Calculated properties

B2GP-PLYP-D3(BJ)//ωB97X-D3(BJ) predicts that gaseous MoCl3(NCMe)2 (name: bis(acetonitrile)trichloromolybdenum) (remark: not checked against measurements; a ground state's spin is unsure) has a vertical detachment energy (VDE) of the anion as a loosely bound fragment complex of 3.02 eV.